First-principles data

Task: estimate the r²SCAN+rVV10 result for Re2PdO8 (P-3, trigonal).
Answer: shear modulus 12.7 GPa, Young's modulus 31.6 GPa, Poisson ratio 0.24, density 5.73 g/cm³, hydrostatic bulk modulus 19.2 GPa and universal anisotropy index 1.8

Q: What does r²SCAN+rVV10 give for Sc2ZnTe4 (Fd-3m, cubic)?
A: The shear modulus is 21.8 GPa, the Young's modulus is 57.6 GPa, the Poisson ratio is 0.32, the density is 5.34 g/cm³, the hydrostatic bulk modulus is 53.5 GPa and the universal anisotropy index is 0.27.

Q: What does r²SCAN+rVV10 give for Ca6SiBi2 (P-62m)?
A: The shear modulus is 25.3 GPa, the Young's modulus is 62.0 GPa, the Poisson ratio is 0.22, the density is 4.12 g/cm³, the hydrostatic bulk modulus is 37.5 GPa and the universal anisotropy index is 0.16.

Task: estimate the r²SCAN result for Zn4Rh5Hf (P4/mmm, tetragonal).
Answer: shear modulus 80.5 GPa, Young's modulus 212 GPa, Poisson ratio 0.32, density 11.2 g/cm³, hydrostatic bulk modulus 191 GPa and universal anisotropy index 0.27

Task: estimate the r²SCAN result for Y3PdSn3 (C2/m).
Answer: shear modulus 40.6 GPa, Young's modulus 104 GPa, Poisson ratio 0.28, density 6.84 g/cm³, hydrostatic bulk modulus 78.8 GPa and universal anisotropy index 0.30

Q: What does r²SCAN give for ZnMg2Sr5 (Pbam, orthorhombic)?
A: The shear modulus is 11.3 GPa, the Young's modulus is 28.0 GPa, the Poisson ratio is 0.24, the density is 2.89 g/cm³, the hydrostatic bulk modulus is 17.5 GPa and the universal anisotropy index is 0.37.

Experiment gives In2HgTe4 (I-4) a density of 6.3 g/cm³ (defect chalcopyrite (uncertain)). Experiment gives In2HgTe4 (defect stannite, I-42m) a bulk modulus of 29.9 GPa (single crystal, 77 K or room temperature, ultrasonic pulse superposition).
Q: What does r²SCAN+rVV10 give for defect chalcopyrite In2HgTe4?
A: The shear modulus is 14.8 GPa, the Young's modulus is 38.0 GPa, the Poisson ratio is 0.28, the density is 6.35 g/cm³, the hydrostatic bulk modulus is 29.0 GPa and the universal anisotropy index is 0.97.

Task: estimate the r²SCAN+rVV10 result for N2H8TiP4O13 (P-1, triclinic).
Answer: shear modulus 22.6 GPa, Young's modulus 54.7 GPa, Poisson ratio 0.21, density 2.40 g/cm³, hydrostatic bulk modulus 27.5 GPa and universal anisotropy index 2.0

Task: estimate the r²SCAN+rVV10 result for BiSn4S7 (Cm).
Answer: shear modulus 17.5 GPa, Young's modulus 45.5 GPa, Poisson ratio 0.30, density 5.18 g/cm³, hydrostatic bulk modulus 36.4 GPa and universal anisotropy index 1.3

Q: What does r²SCAN give for GaZn2Rh4Hf (P4/mmm, tetragonal)?
A: The shear modulus is 89.2 GPa, the Young's modulus is 234 GPa, the Poisson ratio is 0.31, the density is 11.6 g/cm³, the hydrostatic bulk modulus is 203 GPa and the universal anisotropy index is 0.17.

Task: estimate the r²SCAN result for ScMgYS4 (Imma, orthorhombic).
Answer: shear modulus 28.1 GPa, Young's modulus 74.4 GPa, Poisson ratio 0.32, density 2.94 g/cm³, hydrostatic bulk modulus 70.2 GPa and universal anisotropy index 0.49

Q: What does r²SCAN give for ZnRhLa3 (Fmmm, orthorhombic)?
A: The shear modulus is 8.9 GPa, the Young's modulus is 25.3 GPa, the Poisson ratio is 0.42, the density is 7.29 g/cm³, the hydrostatic bulk modulus is 50.1 GPa and the universal anisotropy index is 4.2.